1. Sc4TaN5 (I4/m), (001) surface: r2SCAN electron work function 2.1 eV
2. Be2Sn2As3P (C2): r2SCAN net magnetic moment μ 0.0 μB per atom
3. Te2SO7 (Pmn21): r²SCAN+rVV10 κ_L along a at 300 K (BTE, r2SCAN) 1.64 W m-1 K-1, κ_lat,b (300 K, BTE, r2SCAN) 1.49 W m-1 K-1, c-axis κ_lat at 300 K from first-principles Boltzmann transport (r²SCAN) 2.09 W m-1 K-1, Λ at κ_cum/κ_L = 0.5 (r2SCAN phonon BTE, 300 K) 15.6 nm, average lattice thermal conductivity κ_L at 300 K without isotope scattering (Boltzmann transport equation, r2SCAN) 1.75 W m-1 K-1, proportion of heat-carrying phonon scattering due to four-phonon interactions in an r2SCAN BTE calculation at 300 K 15.0 %
4. Mn2CoPb3 (Cmmm): r2SCAN volumetric mass density 9.93 g cm⁻³, energy relative to the most stable decomposition products 267 meV/atom, E_coh per atom 3.11 eV per atom
5. CuZn2AlTe4 (I-42m), temperature: 300, mass of: Te, mass: 79.0: Boltzmann equation in r²SCAN, with Te's mass set to 79 r2SCAN Boltzmann-transport lattice thermal conductivity κ_lat at 300 K, averaged over x, y and z, with the mass of one element artificially changed 9.03 W m-1 K-1, lattice thermal conductivity along the most conductive direction at 300 K (BTE, r2SCAN, atomic mass of one element changed) 9.12 W m-1 K-1, r2SCAN BTE phonon thermal conductivity κ_ph in the direction of poorest heat conduction at 300 K, with one element assigned a different mass 8.98 W m-1 K-1, r2SCAN-BTE phonon thermal conductivity anisotropy factor (highest/lowest direction) at 300 K after changing the atomic mass of one element 1.02, r2SCAN BTE isotope-pure κ_ph at T = 300 K, averaged over directions, with one element assigned a different mass 9.21 W m-1 K-1, average phonon linewidth-to-frequency ratio at 300 K from the r2SCAN Boltzmann transport equation with the mass of one element modified 1.11 %
6. (101)-oriented Sc5AsTe5 surface (C2/m): r2SCAN surface energy γ 0.5 J/m²
7. Ga7AlP8 (F-43m): HSE06 enthalpy of formation -0.5 eV per atom
8. Ba4Nb25O40 (P2/m): r2SCAN net magnetic moment μ 0.0 μB per atom
9. CaLaMnNbO6 (P21): r2SCAN frequency ω of the phonon with the highest infrared intensity 335 1/cm, integrated molar absorption coefficient of the strongest IR line 1434 km/mol per formula unit, volume-normalized sum of all IR mode intensities 89.41 km/mol per Å³, ratio of strongest-line to total infrared intensity (I_max/I_tot) 13 %, highest Γ-point phonon frequency without LO–TO splitting 720 1/cm
10. SnB2O3F2 (P31m), element: F, hole: whole: r²SCAN, with a whole hole energy of the first inflection in the fluorine K-edge XANES in the full core-hole (FCH) approximation 688.3 eV, position of the lowest-energy peak in the fluorine K-edge X-ray absorption spectrum calculated with a full 1s core hole 688.9 eV, F K-edge XANES first-peak cross section (full core hole) 0.443 Mb, energy of the strongest F K-edge peak (full core hole) 692.0 eV
11. AlSiCN (P3m1): a fit to the RPA's screening (on r²SCAN's bands) inverse screening length 1.40 Å⁻¹
12. Li2SnSe3 (Cc): r²SCAN+rVV10, at 0 K, by one route spontaneous electric polarisation (P_s) 48.0 μC/cm²